Compound & Symmetry & Theory & Result \\
\hline
monoclinic ZrNbS₆ & Pm, #6 & r2SCAN+D4 & minimum energy spacing between the highest and second-highest valence bands near the band edge 0.99 eV; lowest hole effective mass in any crystal direction 4.30 m_e; hole effective mass in the heaviest direction 30.32 m_e; splitting between the top two valence bands at the VBM 1.42 eV; in-plane m*_e,max/m*_e,min 9.7; smallest principal electron effective mass in the layer plane 0.33 m_e \\
tetragonal BaHg₃Te & P4/nmm, #129 & r2SCAN & total magnetic moment per atom 0.00 μB per atom \\
trigonal LiCa₂N & P-3m1, #164 & r2SCAN & total magnetic moment per atom 0.00 μB per atom \\
BaTaO2N & Pmc21 & r2SCAN+rVV10 & average volume per atom 13.9 A^3/atom \\